Calculated properties

formula, space group, theory, density of states within about 0.4 eV of the Fermi level [states/eV per atom], highest zone-centre vibration of the computed cell [cm⁻¹], energy of mixing from Zr2TaRh and Zr2TaIr in the P4/mmm structure [meV/atom]
Zr6Ta3IrRh2, Cmmm, HSE06, 0.638, 217.6, -4.584